Formula & Symmetry & Case & Theory & Remark & Result & expt. \\
\hline
monoclinic Al$_3$Cu$_2$AgO$_6$ & C2/m & - & PBEsol & without LO-TO splitting & maximum zone-center phonon frequency (no LO-TO splitting) 736 cm^-1 & - \\
hexagonal Nb$_3$CN$_2$ & P$\bar{6}$m2 & neutral nitrogen-on-carbon antisite defect (N$_\text{C}$), supercell of 24 atoms & AM05 & - & density of states N(E) averaged over approximately E$_F$ ± 0.4 eV 0.345 states/eV per atom & - \\
HfSn2S5Se & P3m1 & Sb substituting for Se, 1 in 4 & LDA & doubtful: it includes the strain energy of another functional's geometry & substitutional energy 1.32 eV & - \\
monoclinic Al$_6$GaAs$_7$ & Cm & neutral arsenic-site vacancy (V$_\text{As}$) (site 6 of 7), supercell of 42 atoms & RPBE & doubtful & calculated width of the largest electronic gap close to E$_F$ 0.425 eV & - \\
2H-WS2 & P63/mmc & sheet, 2 layers & r²SCAN+rVV10 & - & cleaving energy 0.39 J/m2 & - \\
tetragonal CdBaPF & P4/nmm & (100) face, 13.1 Å thick & PBEsol & - & electron affinity (EA) 2.51 eV & - \\
orthorhombic Au$_2$LiKS$_2$ & Amm2 & (010) face, 8.8 Å thick & PBEsol & doubtful: the cells may differ in a second way, such as a distortion that only some of them made, so their differences needn't come from the stated change & calculated E$_{gap}$ 1.89 eV & - \\
rhombohedral NiPd & R$\bar{3}$m & (10$\bar{1}$0) face, 4.6 Å thick & PBEsol & - & magnetic moment 0.59 Bohr magnetons per atom & - \\
rhombohedral AgAu & R$\bar{3}$m & (11$\bar{2}$0) face, 5.7 Å thick & vdW-DF & - & surface formation energy 0.97 J/m2 & - \\
3R-TaS2 & R3m & sheet, 3 layers & PBE+D3(BJ) & - & cleaving energy 0.57 J/m2 & - \\
monoclinic Al$_3$Ga$_2$P$_4$As & Cm & neutral gallium-site vacancy (V$_\text{Ga}$) (next to 3 As and 1 P), supercell of 30 atoms & RPBE & - & calculated width of the largest electronic gap close to E$_F$ 0.662 eV; calculated gap between the highest occupied and lowest unoccupied levels 0.000 eV & - \\
hexagonal SnNaN & P6$_3$mc & (11$\bar{2}$0) face, 8.3 Å thick & vdW-DF-C09 & - & calculated E$_{gap}$ 0.65 eV & - \\
D03 NiFe$_3$ & - & - & MEAM (force field) & - & polycrystalline shear modulus in the Voigt-Reuss-Hill approximation 66.15 GPa; Young's modulus (Voigt–Reuss–Hill average) 176.0 GPa; ν$_{VRH}$ 0.330; polycrystalline longitudinal sound velocity 5.694 km/s; polycrystalline transverse sound velocity 2.866 km/s; θ$_D$^el 421.9 K & - \\
1T-iridium ditelluride & - & substitutional silicon impurity at the iridium site (Si$_\text{Ir}$), 1-in-9 replacement & PBE+D3(BJ) & - & lattice parameter a 3.945 Å; unit cell dimension c 5.256 Å; average distance from the dopant site to its 6 nearest neighbors 2.722 Å; relative change in volume per atom 0.676 % & - \\
Nb2CN & P4/mmm & (110) surface, 6.6 Å film & PBEsol & - & density of states N(E) averaged over approximately E$_F$ ± 0.2 eV 0.541 states/eV per atom & - \\
rhombohedral Zr$_3$N$_2$ & R$\bar{3}$c & (0001) face, 10.5 Å thick & LDA & - & density of states N(E) averaged over approximately E$_F$ ± 0.2 eV 0.765 states/eV per atom & - \\
rhombohedral Al$_5$Ni$_2$ & R$\bar{3}$m & (11$\bar{2}$0) face, 4.3 Å thick & PET-OMat-S (machine-learned potential) & - & surface formation energy 1.33 J/m2 & - \\
tetragonal Pd$_2$CaGe$_2$ & I4/mmm & - & PBE & - & density of states N(E) averaged over approximately E$_F$ ± 0.4 eV 0.517 states/eV per atom & - \\
V3TaNb2C6 & P-6 & - & PBEsol & - & density of states N(E) averaged over approximately E$_F$ ± 0.4 eV 0.525 states/eV per atom; E$_{mix}$ (ref. VTaC$_2$ and VNbC$_2$, both P$\bar{6}$) 0.832 meV per atom & - \\
In3P2Sb & I-4m2 & neutral P vacancy, 30-atom cell & PBEsol & - & mean radial shift ⟨Δr⟩ of the defect's first neighbours (negative if inward) -0.342 Å; largest displacement magnitude among host-lattice atoms 0.718 Å & - \\
orthorhombic ReWTa$_2$S$_8$ & Pmm2 & neutral sulfur-site vacancy (V$_\text{S}$) (next to 2 Ta and 1 W), supercell of 24 atoms & LDA & - & density of states N(E) averaged over approximately E$_F$ ± 0.4 eV 0.196 states/eV per atom & - \\
wurtzite indium mononitride & - & (10$\bar{1}$0) face, 9.3 Å thick & PET-MAD-S 1.6 (machine-learned potential) & - & surface formation energy 1.39 J/m2 & - \\
Bi2Te3 & C2/m & - & LDA (VWN) & - & calculated E$_{gap}$ 0.24 eV & Bi2Te3 (phase not stated): band gap 0.13 eV (single crystal, 298 K, indirect, from absorption edge shape, optical transmission) \\
ZnO & F-43m & (110) surface, 9.7 Å film & TPSS & - & ionization potential (IP) 5.82 eV & ZnO (P63mc): ionisation energy 8 eV (approximate) \\
orthorhombic WNb$_4$Ta$_3$ & Pmmm & - & LDA & - & enthalpy of formation -0.01 eV atom⁻¹ & - \\
hexagonal NbSiC$_2$ & P6$_3$mc & - & PET-OMAD-S (machine-learned potential) & - & mean atomic volume 12.2 A^3/atom & - \\
CoRh & - & (100) thin film, thickness ≈ 8 Å, indexed as {0001} in the underlying hexagonal cell & PBE & - & magnetic moment 1.24 Bohr magnetons per atom & - \\
trigonal ZnBeO$_2$ & P3m1 & substitutional boron impurity at the beryllium site (B$_\text{Be}$), 1-in-9 replacement & PBE & - & lattice parameter a 2.963 Å; unit cell dimension c 5.060 Å; average distance from the dopant site to its 4 nearest neighbors 1.547 Å; relative change in volume per atom 0.372 % & - \\
Chevrel-phase lanthanum molybdenum sulfide & - & substitutional bromine impurity at the sulfur site (Br$_\text{S}$) (4-fold site), 1-in-16 replacement & r²SCAN & - & substitutional energy 0.55 eV & - \\
hexagonal plumbous bromide & P6$_3$mc & atomically thin sheet, 2L & r²SCAN+rVV10 & - & ionization potential (IP) 7.19 eV & - \\
HfZr4O10 & I4/mmm & Y substituting for Zr (site 1 of 2), 25% Y & LDA & - & calculated width of the largest electronic gap close to E$_F$ 3.185 eV; calculated gap between the highest occupied and lowest unoccupied levels 0.000 eV & - \\
monoclinic Ru$_2$PS$_2$Br & P2$_1$ & substitutional selenium impurity at the bromine site (Se$_\text{Br}$), 1-in-4 replacement & PET-OMat-S (machine-learned potential) & - & substitutional energy -0.54 eV & - \\